First-principles data

## trigonal Mo3VN4 in P-3m1, fluorine replacing nitrogen (next to 6 Mo), -1% equibiaxial strain parallel to (0001), F doping level 6.25%
WC results
density of electronic states g(E) within roughly 0.4 eV on either side of the Fermi level: 0.454 states/eV per atom

## Ac in Fm-3m, Cs substituting for Ac, 6.25% Cs
r2SCAN results
density of electronic states g(E) within roughly 0.4 eV on either side of the Fermi level: 1.481 states/eV per atom

## tetragonal Al2CuAg in P4mm
rSCAN results
density of electronic states g(E) within roughly 0.4 eV on either side of the Fermi level: 0.344 states/eV per atom

## h-zirconium ruthenium phosphide
PBE results
density of electronic states g(E) within roughly 0.4 eV on either side of the Fermi level: 0.531 states/eV per atom

## C11b tungsten disilicide
PBEsol results
density of electronic states g(E) within roughly 0.4 eV on either side of the Fermi level: 0.127 states/eV per atom

## LaRu2P2 in I4/mmm, Ag substituting for Ru, 25% Ag
PBE results
density of electronic states g(E) within roughly 0.4 eV on either side of the Fermi level: 0.690 states/eV per atom

## tetragonal Ga5CoY in P4/mmm, nickel replacing cobalt, 1-in-4 replacement
PBE results
density of electronic states g(E) within roughly 0.4 eV on either side of the Fermi level: 0.367 states/eV per atom

## A15 GaMo3
LDA results
density of electronic states g(E) within roughly 0.4 eV on either side of the Fermi level: 0.456 states/eV per atom

## antiperovskite AlMn3N, carbon replacing nitrogen, 25% C-doped
r2SCAN results
density of electronic states g(E) within roughly 0.4 eV on either side of the Fermi level: 0.525 states/eV per atom
spin polarization P close to the Fermi level: -51.07 %
M_tot per cell: 37.97 μ_B
maximum local spin moment: 3.278 μ_B

## trigonal ordered TiS1.5Te0.5 in P3m1
PBE+D3(BJ) results
density of electronic states g(E) within roughly 0.4 eV on either side of the Fermi level: 0.628 states/eV per atom

## rhombohedral Ti3Hf2CN4 in R3m
TPSS results
density of electronic states g(E) within roughly 0.4 eV on either side of the Fermi level: 0.322 states/eV per atom

## tetragonal Co3S4 (tricobalt tetrasulfide) in I41/amd, neutral cobalt-on-sulfur antisite, 28-atom simulation cell
PBEsol results
density of electronic states g(E) within roughly 0.4 eV on either side of the Fermi level: 0.721 states/eV per atom
spin polarization P close to the Fermi level: -11.55 %
M_tot per cell: 3.737 μ_B
maximum local spin moment: 1.791 μ_B